Simulation summary

According to PBEsol on r²SCAN+rVV10 geometries, an m-Hf0.5Zr0.5O2 (001) slab in vacuum (P21/c, 6 cation layers) (alternate Hf and Zr planes, 2×1 cell, no passivation, 2 Nd for Hf and 1 V_O per 53 Å² of cell area, dopants in the topmost cation layer of the face with the lower vacuum level before doping) (remark: the same calculation in r2SCAN+rVV10 missed its lab check; includes a lasting rearrangement of the host) has a Nd segregation energy relative to the central layer of the film, negative for favorable segregation of -0.898 eV per Nd.

At the one-shot HSE06 on r²SCAN+rVV10 orbitals and geometries level, an m-ZrO2 (-111) slab in vacuum (P21/c, 6 cation layers) (clean surfaces, 2 Nd substituting for Zr and 1 O vacancy per 44 Å² cell, dopants in the surface cation layer) (remark: the same calculation in r2SCAN+rVV10 missed its lab check) shows a Nd segregation energy relative to the central layer of the film, negative for favorable segregation of -1.208 eV per Nd.